Task: estimate the r2SCAN meta-GGA result for the (100) surface plane of Cd₂HgSSe₂ (I-4m2) (thickness t = 6.4 Å).
Answer: surface energy 0.35 J/m²

Q: What does DFT-LDA give for a nanosheet of BrHIY (P6₃mc) (thickness 1 layer) (remark: doubtful)?
A: The electron affinity is 2.94 eV.

Q: What does r2SCAN meta-GGA give for the (10-10) surface plane of AlAs₂Hf₆ (P-62m) (thickness t = 12.5 Å)?
A: The density of states within about 0.2 eV of the Fermi level is 0.801 states/eV per atom.

Q: What does r2SCAN meta-GGA give for Cu₄In₂MgTi (P4/mmm)?
A: The lattice constant a is 4.417 Å and the lattice constant c is 6.257 Å.